CuNiO2 [C2/m, no. 12] by r2SCAN meta-GGA => maximum local magnetic moment 1.66 Bohr magnetons, Js 0.90 T
IrInSn [F-43m, no. 216] by r2SCAN meta-GGA => heat of formation -0.29 eV/atom
Co12P7 [P-6] by r2SCAN meta-GGA => heat of formation -0.40 eV/atom
MnCr2O4 [Fd-3m] by r²SCAN+rVV10 => D_calc 5.01 g/cm³, ΔE vs. competing phases -42 meV atom⁻¹, cohesive energy 5.59 eV/atom [lab value: density = 4.9 g/cm³ (spinel, X-ray density)]